First-principles data

compound & space group & system & functional & remark & result \\
\hline
Ba2MnTeO6 & Fm-3m & (100) surface, ending in half a plane of Ba over O & r²SCAN+U & - & E − E$_{VBM}$ of occupied surface states 0.14 eV; energy of the lowest unoccupied surface state below the CBM 0.17 eV; half the trace of the surface stress tensor (tensile positive) 2.2 N/m \\
epsilon-Ni$_3$N & - & neutral nitrogen vacancy defect, N-rich conditions & r²SCAN & - & ΔE$_f$ without atomic relaxation 1.06 eV; change in total magnetization 0.0 μB \\
BN & P63/mmc & Ni migration by the interstitial mechanism, hexagonal, charge 0 & HSE & - & energy barrier for migration within the (0 0 1) plane 0.01 eV \\
rock salt ThC & Fm$\bar{3}$m & (1 1 0)-oriented surface, outermost layer ThC, subsurface ThC & r²SCAN & - & surface energy 1.69 J m-2 \\
CsCl-type YMg & - & (1 1 1)-oriented surface, outermost layer half a layer of Mg, subsurface Y & r²SCAN & - & half the trace of the surface stress tensor (tensile positive) 0.8 N/m \\
GaAsO$_4$ & C222$_1$ & (0 1 1)-oriented surface, outermost layer half a layer of O, subsurface O, from the bulk band edges & HSE & - & electron affinity (EA) 5.02 eV \\
CuInGeSe4 & I-4 & Sn on In's site & r²SCAN+rVV10 with HSE06 band edges & - & zero-phonon line (ZPL) for hole capture at q = 0 1.28 eV; d$_{FC}$ (hole capture, initial charge state 0) 0.34 eV; mean phonon energy ħω for hole capture at q = 0 19 meV; lower limit on the Huang–Rhys factor for hole capture by a center of charge 0 17.7; classical hole capture barrier from the configuration coordinate diagram (initial charge 0) 0.65 eV; E$_{em}$ (radiative h⁺ capture, initial charge 0) 0.94 eV \\
MgCdTeSe & R3m & N on Te's site & r²SCAN+rVV10 with HSE06 band edges & - & (0/-) charge transition level above the VBM 0.11 eV; (0/-) charge transition level below the CBM 1.72 eV \\
zinc blende ZnS & F$\bar{4}$3m & chlorine–aluminum complex (Cl$_{S}$–Al$_{Zn}$) & HSE & the host may rearrange around Al_Zn–Cl_S(0) & E$_{bind}$ for n-type limit, E$_F$ = E$_c$ (positive = bound) 0.69 eV; E$_{bind}$ for neutral defects (positive = bound) 0.69 eV \\
olivine FePO$_4$ & - & (1 1 0)-oriented surface, outermost layer O, subsurface O, P, half a layer of O, Fe, half a layer of O, O, O and P & r²SCAN+U & - & sphere-integrated magnetic moment of the topmost iron atoms 3.78 μB \\
4H-SiC & P63mc & Mg on Si's site next to interstitial O & HSE & - & E$_{bind}$ for p-type limit, E$_F$ = E$_v$ (positive = bound) 1.41 eV; E$_{bind}$ for E$_F$ = E$_v$ + E$_g$/2 (positive = bound) 1.12 eV; E$_{bind}$ for n-type limit, E$_F$ = E$_c$ (positive = bound) -1.00 eV; E$_{bind}$ for neutral defects (positive = bound) 1.81 eV \\
monoclinic HfO2 & P21/c & N on O's site next to Sr on Hf's site & HSE & N_O–Sr_Hf(0) has rearranged away from the named sites; the host may rearrange around N_O–Sr_Hf(0) & net spin magnetic moment m$_s$ at defect charge 0 1 μB \\
CdZn$_4$Te$_4$Se & Imm2 & nitrogen dopant on a selenium site, under the most favorable growth conditions for the defect & r²SCAN+rVV10 with HSE06 band edges & - & defect formation energy E^f for a mid-gap Fermi level 1.64 eV \\
BaTa$_2$O$_6$ & P$\bar{3}$1m & fluorine dopant on an oxygen site & HSE & further charges may be stable & (+/-) charge transition level above the VBM 4.84 eV; (+/-) charge transition level below the CBM 1.10 eV \\
YInSe$_3$ & R3m & - & r²SCAN+rVV10 & - & energy cost of exfoliation per unit area (ΔE$_{exf}$) 24.4 meV Å⁻²; energy per atom required to isolate a layer from the bulk 72 meV atom⁻¹; electrostatic potential step across the monolayer 2.00 eV; geometric thickness of one layer (without vdW radii) 6.76 Å; monolayer strain on release from the crystal 0.0 % \\
luzonite-type In$_3$GaAs$_4$ & P$\bar{4}$3m & indium-on-gallium antisite defect, under the most favorable growth conditions for the defect & r²SCAN+rVV10 with HSE06 band edges & Its formation energy is below zero at every Fermi level, so either the crystal takes up this defect in bulk, or a competing phase that would limit it isn't listed & defect formation energy E^f for a mid-gap Fermi level -0.12 eV \\